Hf₂Ru (P4/mmm, tetragonal) / PBEsol+DMFT / largest local d moment surviving at long times in the paramagnet 0.000 μB / largest instantaneous d-shell moment m_inst 1.459 μB / quasiparticle mass renormalization 1.024
Fe2Pt3Ni (P4/mmm) / HSE06 / total magnetic moment per atom 1.48 μ_B/atom